Ag8Cu in P-31m | r²SCAN (remark: doubtful) | density of states within about 0.4 eV of the Fermi energy: 0.288 states/eV per atom
ZrCoNiZn in F-43m, neutral Zr vacancy, 32-atom cell | HSE06 | density of states within about 0.4 eV of the Fermi energy: 0.511 states/eV per atom
zeta-Cu10Sn3 in P63/m, Cd dopant on a Sn site (Cd_Sn), 1 in 6 | PBEsol (remark: doubtful) | density of states within about 0.4 eV of the Fermi energy: 0.228 states/eV per atom
tetrataenite (FeNi), Nb dopant on a Fe site (Nb_Fe), 1 in 16 | PBEsol | density of states within about 0.4 eV of the Fermi energy: 0.806 states/eV per atom | spin polarization ratio near the Fermi energy: -26.00 % | total spin moment per cell: 45.77 μB | largest local spin magnetic moment μ_spin: 2.612 μB